orthorhombic GaAl3PSbAs2 (Amm2, orthorhombic) by DFT (PBE) → bulk modulus K 64 GPa
trigonal diiron silicide (P-3m1, trigonal) by MACE-MPA-0 (machine-learned potential) → volume per atom 11.0 Å^3/atom